Computed values

| Formula | Symmetry | System | Method | Remark | Result |
|---|---|---|---|---|---|
| TaMo5Rh2 | #115 | - | GGA-PBEsol | - | G_Hill 105.7 GPa; VRH Young's modulus 280.9 GPa; C11 513.7 GPa; C12 163.0 GPa; C13 159.1 GPa; C33 477.7 GPa |
| Hf2Pd3Ag | P4mm | +1% uniaxial strain along [001], other dimensions held | HSE | without LO-TO splitting | highest Γ-point phonon frequency 182 cm^-1 |